crystal	case	theory	remark	distance from the N atom to its nearest neighbour, Nb (charge +1) [Å]	displacement of the N atom from the lattice site (charge +1) [Å]	distance from the N atom to its nearest neighbour, Nb (charge 0) [Å]	displacement of the N atom from the lattice site (charge 0) [Å]	distance from the N atom to its nearest neighbour, Nb (charge -1) [Å]	displacement of the N atom from the lattice site (charge -1) [Å]
alpha-NbO₂	N-on-O substitution, site 16f (3 × Nb, mean bond length 2.08 Å)	DD-RSH-CAM	this charge state isn't settled	1.85	0.04	1.90	0.19	1.86	0.05